Relaxed structures from a DFT study of these cases:
- an O vacancy with added H near the interface of amorphous Al2O3 on amorphous InGaZnO4
- an O vacancy near the interface of amorphous Al2O3 on amorphous InGaZnO4

They can include metastable forms and reference structures, such as a clean host or a free molecule. Learned potentials proposed many of the starting structures, and made any amorphous part.

A periodic cell (Al52Ga20HIn20O157Zn20, charge +3), relaxed in HSE06:
270
Lattice="11 0 0 0 11 0 0 0 25.6374" pbc="T T T"
O 7.528 9.304 0.2
O 0.257 9.943 0.274
In 2.581 3.918 0.492
O 5.697 7.14 0.572
Zn 3.422 0.55 0.668
Zn 6.429 10.669 0.823
Ga 5.653 5.268 1.041
In 3.633 7.536 1.01
O 5.79 3.166 1.123
O 1.46 7.718 1.122
In 9.364 8.995 1.122
O 9.157 4.404 1.244
O 3.815 5.394 1.257
In 0.127 6.112 1.275
Zn 10.711 3.072 1.468
O 3.359 9.778 1.536
O 10.804 1.148 1.613
O 2.965 2.19 1.648
Zn 1.493 9.613 1.825
O 0.908 4.394 2.232
O 5.59 0.242 2.381
Ga 5.946 2.043 2.522
O 9.669 7.232 2.499
O 8.822 10.251 2.673
O 6.46 5.52 2.78
Zn 8.453 5.505 2.881
O 4.399 7.695 3.045
Ga 10.319 0.231 3.121
O 7.557 1.733 3.325
O 0.405 9.666 3.429
Ga 2.949 2.007 3.463
In 4.259 9.852 3.497
O 1.15 6.673 3.614
O 4.763 2.587 3.868
Ga 10.76 7.855 3.914
Zn 5.116 4.638 3.979
Ga 1.436 4.83 3.977
O 2.856 0.309 4.08
Zn 8.879 2.71 4.129
Zn 2.972 7.086 4.227
O 9.34 4.484 4.319
In 6.097 7.337 4.321
In 7.476 10.802 4.282
O 1.778 2.997 4.426
O 3.322 5.159 4.527
O 6.028 9.392 4.486
O 10.223 1.336 4.595
Zn 1.581 10.106 5.01
O 7.946 6.951 5.096
O 3.01 8.803 5.099
O 6.389 4.088 5.394
Ga 5.671 2.41 5.609
Zn 0.256 2.869 5.704
O 10.699 8.09 5.681
O 8.788 10.126 5.765
O 6.727 0.988 5.918
O 0.929 4.927 5.866
In 8.299 5.085 6.014
O 5.11 6.812 6.141
In 2.842 4.092 6.38
O 4.127 2.337 6.587
Zn 0.387 6.569 6.726
In 8.783 8.246 6.708
O 0.95 10.738 6.743
In 9.891 0.496 6.816
In 3.975 8.347 6.909
O 9.76 2.617 7.04
Zn 2.76 0.924 7.113
O 1.556 2.569 7.21
O 4.273 10.443 7.275
O 9.505 6.289 7.386
Zn 5.68 5.531 7.535
O 1.86 7.702 7.585
In 6.521 10.866 7.702
O 7.443 4.522 7.832
O 7.09 8.833 7.847
Ga 0.929 9.291 7.921
O 4.057 4.519 7.994
O 8.494 0.48 8.413
In 8.109 2.634 8.55
O 10.217 8.952 8.488
O 6.108 1.932 8.602
Ga 4.439 2.752 8.561
In 0.29 3.057 8.781
Zn 8.616 5.606 9.037
O 4.276 8.378 9.016
O 3.374 1.212 9.112
Ga 3.974 10.281 9.161
O 2.064 9.809 9.338
O 0.009 1.071 9.39
O 5.98 6.167 9.404
O 9.541 3.894 9.627
Zn 2.376 7.688 9.577
In 6.347 8.226 9.702
O 5.741 10.461 9.839
Zn 1.701 0.553 10.1
O 1.67 3.869 10.065
Ga 10.058 8.021 10.106
O 8.411 7.139 10.247
O 4.567 3.454 10.384
O 0.59 7.072 10.408
In 9.443 0.296 10.472
Ga 4.777 5.309 10.472
Zn 6.13 1.36 10.562
O 8.037 1.829 10.671
O 3.268 6.456 10.779
Ga 2.925 3.009 11.192
O 9.838 9.443 11.341
In 1.374 5.449 11.498
O 2.19 1.424 11.719
In 9.292 3.2 11.688
O 3.398 9.35 11.889
Zn 7.555 6.358 11.974
O 5.92 8.499 11.972
O 5.435 5.965 12.129
Ga 4.246 7.538 12.054
O 5.261 1.252 12.257
O 10.181 1.286 12.416
O 10.836 4.381 12.398
O 8.001 4.585 12.43
Zn 5.012 10.36 12.39
O 2.861 4.279 12.482
Ga 0.952 1.266 13.05
Ga 9.844 8.856 13.115
O 8.313 7.764 13.237
Ga 2.265 9.087 13.331
Zn 4.333 4.891 13.483
O 0.555 8.107 13.478
O 3.222 7.358 13.565
Ga 5.955 2.047 13.72
Ga 6.706 8.463 13.789
O 7.819 2.223 13.869
O 1.378 10.693 13.886
O 5.854 3.837 14.07
Al 0.072 4.129 14.122
Al 7.735 4.096 14.102
O 6.267 10.212 14.066
O 0.85 2.56 14.318
O 1.226 5.414 14.41
O 9.513 9.957 14.549
In 9.24 1.05 14.82
O 9.458 3.998 14.88
Al 0.754 7.015 14.89
O 7.406 5.585 15.078
O 3.111 9.294 15.078
O 5.703 7.624 15.201
O 4.063 5.722 15.347
Al 3.713 7.58 15.349
O 5.291 1.453 15.379
O 10.185 7.212 15.644
Al 1.875 10.411 15.636
Al 6.159 10.94 15.669
O 2.97 3.374 15.798
Al 5.765 5.653 15.846
Al 2.358 5.055 15.944
Al 9.763 8.966 16.043
Al 1.3 2.481 16.115
Al 8.612 6.454 16.072
O 2.031 7.025 16.109
O 7.803 0.268 16.242
O 2.152 0.966 16.284
O 8.135 8.223 16.324
O 10.424 1.849 16.378
Al 4.506 2.755 16.394
O 0.424 9.6 16.374
O 0.574 4.168 16.492
Al 9.764 3.553 16.715
O 5.666 4.085 16.807
O 5.523 9.774 16.793
Al 6.445 8.197 16.923
O 8.015 2.792 17.207
O 8.878 5.131 17.251
O 4.088 7.706 17.289
O 6.616 6.366 17.366
Al 7.229 4.302 17.615
O 2.665 10.13 17.684
Al 7.866 1.145 17.773
O 2.541 5.186 17.775
Al 4.177 9.361 17.828
O 4.212 1.877 17.886
Al 2.636 6.906 18.007
Al 2.565 1.007 18.135
O 1.448 2.465 18.102
Al 0.925 9.561 18.091
Al 1.088 4.289 18.413
O 10.129 9.041 18.54
O 10.202 3.444 18.591
O 6.448 0.526 18.659
O 1.374 7.964 18.708
O 6.742 8.476 18.701
O 9.283 0.799 18.759
Al 10.845 1.775 18.786
O 0.786 0.151 18.869
O 0.066 5.728 18.883
Al 7.169 6.756 19.113
O 7.423 4.684 19.338
Al 9.42 5.005 19.254
Al 10.598 7.402 19.282
Al 5.032 1.453 19.414
O 8.886 6.792 19.405
O 4.573 9.365 19.588
Al 9.455 10.279 19.627
Al 6.384 9.958 19.75
O 3.317 6.851 19.834
O 3.326 0.823 19.875
O 1.887 4.148 20.166
O 5.843 6.325 20.239
O 5.899 2.758 20.37
O 0.402 1.837 20.549
O 7.971 10.198 20.502
Al 4.896 7.774 20.622
Al 0.942 0.108 20.74
Al 6.076 4.575 20.684
O 2.065 9.697 20.725
Al 2.987 5.354 20.809
O 5.543 0.294 20.919
Al 2.005 7.877 20.879
O 9.714 4.736 21.036
O 0.169 7.484 20.971
Al 3.735 10.401 20.958
O 10.395 10.303 21.073
Al 1.331 3.008 21.394
O 6.246 8.705 21.389
O 4.356 4.498 21.558
Al 6.474 1.657 21.688
Al 0.169 5.764 21.8
O 3.691 8.316 21.837
O 1.965 6.259 21.894
Al 7.589 9.536 22.082
O 8.157 2.181 22.17
Al 8.692 3.933 22.207
O 7.088 4.75 22.2
O 2.667 2.373 22.429
O 0.981 0.285 22.56
O 0.615 4.059 22.573
H 0.448 8.135 22.694
Al 10.505 10.232 22.845
O 3.792 10.892 22.787
Al 4.092 3.3 22.861
O 9.003 9.024 22.982
O 7.042 0.031 23.082
O 5.535 2.259 23.091
Al 2.393 0.836 23.318
O 10.322 6.179 23.265
O 0.494 8.796 23.413
O 5.048 6.535 23.52
Al 4.064 7.948 23.507
Al 6.537 5.733 23.57
Al 8.327 1.234 23.709
Al 5.308 10.826 23.69
Al 9.362 7.468 23.824
O 9.219 3.938 23.915
O 9.841 0.424 24.11
O 7.646 7.038 24.104
Al 0.003 4.173 24.193
O 5.352 9.112 24.17
O 4.027 3.407 24.636
O 2.784 8.091 24.689
O 1.991 0.731 24.996
Al 5.643 2.555 25.016
O 6.595 4.665 25.025
Al 6.529 8.083 25.029
O 7.521 2.076 25.051
Al 1.018 8.384 25.097
O 5.184 0.729 25.235
O 0.155 2.658 25.203
O 1.039 5.114 25.285
Al 0.219 0.833 25.444
Ga 8.203 3.786 25.449
O 10.2 7.619 25.416

A periodic cell (Al52Ga20In20O158Zn20), relaxed in r2SCAN:
270
Lattice="11 0 0 0 11 0 0 0 25.6374" pbc="T T T"
Ga 8.107 3.583 0.021
O 7.574 9.453 0.183
O 0.269 9.92 0.373
In 2.486 3.92 0.459
O 5.747 7.19 0.567
Zn 6.736 0.063 0.724
Zn 3.411 0.507 0.707
Ga 5.682 5.305 0.989
In 3.646 7.538 1.016
O 5.79 3.189 1.055
O 1.468 7.691 1.105
In 9.363 8.996 1.149
O 3.829 5.392 1.179
In 0.072 6.123 1.25
O 9.159 4.242 1.358
O 10.851 1.139 1.633
O 3 2.184 1.639
Zn 10.77 3.043 1.559
O 3.338 9.759 1.567
Zn 1.483 9.531 1.906
O 0.97 4.431 2.197
O 5.68 0.263 2.342
Ga 5.88 2.103 2.505
O 9.638 7.26 2.545
O 8.78 10.357 2.598
O 6.472 5.497 2.738
Zn 8.44 5.609 2.981
Ga 10.315 0.226 3.126
O 4.385 7.687 3.054
O 7.533 1.86 3.254
Ga 2.906 2.041 3.457
O 0.375 9.668 3.489
In 4.269 9.874 3.485
O 1.121 6.708 3.643
O 4.722 2.652 3.859
Zn 8.931 2.827 3.901
Zn 5.097 4.708 3.95
Ga 1.42 4.868 3.98
Ga 10.72 7.866 3.987
O 2.86 0.344 4.094
Zn 2.949 7.118 4.247
In 7.392 10.867 4.158
O 9.459 4.545 4.318
In 6.084 7.344 4.337
O 1.721 3.027 4.411
O 10.202 1.411 4.535
O 3.303 5.191 4.531
O 5.991 9.412 4.551
Zn 1.588 10.159 5.041
O 7.966 6.901 5.054
O 2.987 8.834 5.106
O 6.357 4.174 5.402
Ga 5.652 2.486 5.589
O 8.751 10.103 5.592
Zn 0.22 2.983 5.712
O 6.683 1.032 5.837
O 10.683 8.124 5.765
O 0.926 4.98 5.899
In 8.359 5.028 6.044
O 5.08 6.826 6.157
In 2.843 4.165 6.433
In 9.824 0.569 6.567
O 4.119 2.388 6.605
In 8.706 8.263 6.654
Zn 0.354 6.585 6.802
O 0.898 10.79 6.754
In 3.933 8.364 6.93
O 9.727 2.712 7.006
Zn 2.716 0.972 7.124
O 1.538 2.606 7.211
O 4.211 10.487 7.302
Zn 5.706 5.537 7.49
O 9.472 6.336 7.451
O 1.796 7.746 7.633
In 6.42 10.89 7.604
O 7.414 4.51 7.846
O 7.044 8.87 7.821
Ga 0.858 9.347 7.946
O 4.075 4.563 8.072
O 8.453 0.484 8.196
In 8.103 2.622 8.536
O 6.093 1.904 8.6
Ga 4.439 2.76 8.577
O 10.156 9.107 8.663
In 0.263 3.103 8.791
O 4.242 8.402 9.046
O 3.335 1.252 9.149
Zn 8.551 5.6 9.075
Ga 3.929 10.31 9.209
O 6.005 6.192 9.371
O 2.016 9.844 9.367
O 10.941 1.186 9.579
Zn 2.355 7.713 9.601
O 9.486 3.894 9.658
In 6.349 8.255 9.708
O 5.7 10.47 9.893
O 1.722 3.865 10.048
Zn 1.639 0.572 10.136
In 9.347 10.998 10.089
Ga 10.058 7.971 10.181
O 8.391 7.132 10.291
O 4.62 3.438 10.409
Ga 4.779 5.306 10.395
O 0.603 7.042 10.423
Zn 6.149 1.348 10.571
O 8.087 1.643 10.619
O 3.272 6.44 10.761
Ga 2.958 2.976 11.184
O 9.86 9.415 11.394
In 1.388 5.413 11.509
O 2.196 1.413 11.749
In 9.294 3.029 11.679
O 3.4 9.336 11.856
Zn 7.56 6.29 11.973
Ga 4.263 7.524 12.023
O 5.926 8.501 11.986
O 5.455 5.947 12.088
O 5.224 1.262 12.253
O 10.843 4.281 12.345
Zn 5.041 10.353 12.329
O 8.014 4.502 12.395
O 2.869 4.236 12.498
O 10.147 1.286 12.722
Ga 0.968 1.273 13.089
Ga 9.838 8.848 13.161
O 8.324 7.702 13.259
Ga 2.276 9.068 13.309
Zn 4.342 4.902 13.441
O 3.24 7.332 13.537
O 0.567 8.097 13.485
Ga 5.92 2.053 13.72
Ga 6.724 8.447 13.78
O 7.768 2.208 13.891
O 1.426 10.685 13.877
O 6.285 10.203 14.048
O 5.838 3.854 14.085
Al 0.081 4.093 14.069
Al 7.749 4.061 14.08
O 0.952 2.592 14.337
O 1.2 5.405 14.373
O 9.496 9.899 14.612
In 9.287 1.026 14.752
O 9.48 3.962 14.859
Al 0.749 7.004 14.891
O 7.43 5.562 15.052
O 3.146 9.273 15.065
O 5.704 7.598 15.187
O 4.071 5.701 15.33
Al 3.727 7.554 15.327
O 5.281 1.433 15.384
Al 1.923 10.417 15.608
O 10.213 7.21 15.705
Al 6.186 10.928 15.651
O 2.99 3.379 15.822
Al 5.777 5.608 15.803
Al 2.364 5.053 15.941
Al 1.324 2.485 16.118
Al 8.627 6.445 16.05
O 2.058 6.987 16.071
O 7.828 0.258 16.224
Al 9.77 8.97 16.154
O 2.189 0.971 16.279
O 8.121 8.192 16.316
O 0.464 9.631 16.322
O 10.459 1.842 16.378
Al 4.518 2.742 16.396
O 0.596 4.174 16.501
Al 9.773 3.538 16.697
O 5.676 4.063 16.8
O 5.532 9.757 16.769
Al 6.437 8.164 16.902
O 8.018 2.787 17.197
O 8.876 5.114 17.226
O 4.093 7.688 17.294
O 6.602 6.336 17.355
Al 7.23 4.299 17.612
Al 7.878 1.136 17.749
O 2.698 10.139 17.676
O 2.558 5.178 17.796
Al 4.193 9.345 17.815
O 4.226 1.891 17.903
Al 2.631 6.904 18.025
Al 0.948 9.576 18.024
Al 2.586 1.012 18.132
O 1.469 2.469 18.114
Al 1.079 4.285 18.395
O 10.075 9.058 18.398
O 1.299 7.951 18.515
O 6.446 0.527 18.616
O 10.198 3.422 18.573
O 9.293 0.788 18.74
O 6.737 8.468 18.679
O 0.806 0.141 18.84
Al 10.848 1.762 18.767
O 0.042 5.702 18.805
Al 7.168 6.75 19.104
Al 9.412 4.99 19.239
Al 10.632 7.388 19.176
O 7.431 4.695 19.334
Al 5.061 1.478 19.426
O 8.896 6.8 19.367
O 4.561 9.358 19.58
Al 9.45 10.257 19.596
Al 6.377 9.957 19.713
O 3.301 0.847 19.876
O 3.239 6.88 19.868
O 1.775 4.206 20.228
O 5.835 6.331 20.238
O 5.923 2.762 20.399
O 0.403 1.81 20.535
O 7.96 10.216 20.462
Al 4.869 7.771 20.635
Al 0.968 0.075 20.706
Al 6.115 4.577 20.727
O 2.102 9.659 20.728
Al 2.966 5.37 20.823
O 0.238 7.391 20.849
O 5.532 0.313 20.866
Al 3.755 10.438 20.928
O 9.741 4.696 21
O 10.438 10.238 21.013
Al 1.98 7.881 21.142
Al 1.284 2.985 21.428
O 6.213 8.743 21.365
O 4.344 4.506 21.52
Al 0.212 5.701 21.67
Al 6.498 1.635 21.751
O 3.691 8.232 21.91
O 1.966 6.196 22.01
O 8.18 2.197 22.133
Al 7.513 9.646 22.067
O 7.159 4.775 22.222
Al 8.786 3.962 22.326
O 2.658 2.386 22.438
O 1.02 0.254 22.516
O 0.51 4.001 22.619
O 3.818 10.894 22.741
Al 10.544 10.205 22.833
Al 4.08 3.356 22.86
O 8.932 9.24 22.946
O 6.951 0.126 23.027
O 10.133 6.364 22.975
O 5.549 2.366 23.104
Al 2.417 0.814 23.307
O 5.125 6.445 23.525
O 0.26 8.721 23.52
O 9.521 5.22 23.63
Al 6.718 5.819 23.606
Al 4.135 7.856 23.558
Al 5.286 10.775 23.714
Al 8.51 1.446 23.779
Al 9.515 7.803 23.798
O 9.947 0.453 24.148
O 9.216 3.143 24.138
O 7.726 7.232 24.068
O 5.375 9.078 24.16
Al 10.931 3.982 24.28
O 3.97 3.424 24.631
O 2.808 8.09 24.673
O 2.033 0.567 24.971
Al 5.523 2.493 24.997
O 6.766 4.73 25.054
Al 6.614 8.188 25.078
Al 1.034 8.414 25.076
O 5.068 0.718 25.205
O 7.405 1.826 25.221
O 0.911 5.15 25.215
O 0.495 2.626 25.325
Al 0.297 0.764 25.489
O 10.154 7.562 25.464
